- As3Mn2O12Pr (P1): a learned potential, on a structure that the potential relaxed and DFT didn't volume by a learned potential, on a structure that it relaxed and DFT didn't 11.14 Å³ per atom, formation energy by a learned potential, on a structure that it relaxed and DFT didn't -2.015 eV per atom, energy above rivals by a learned potential, on a structure that it relaxed and DFT didn't 45 meV per atom
- GaLi7Si2 (Amm2): a learned potential, on a structure that the potential relaxed and DFT didn't volume by a learned potential, on a structure that it relaxed and DFT didn't 14.49 Å³ per atom, formation energy by a learned potential, on a structure that it relaxed and DFT didn't -0.269 eV per atom, energy above rivals by a learned potential, on a structure that it relaxed and DFT didn't 18 meV per atom